Task: estimate the r2SCAN+rVV10 result for a Ga atom (in C2H6Ga; bonded to 2 C, and to Ge of the surface) of reacted GaMe3 (split into C2H6Ga (on Ge) and CH3 (on Ge)) on H-terminated Ge(100)-(2×1) (one H per dimer atom) (0.78 nm⁻² coverage) (remark: other products may be lower).
Answer: bonded Ga–C distance 1.96 Å, gallium–germanium bond distance to the surface 2.44 Å and height relative to the topmost heavy atom of the surface before adsorption 2.5 Å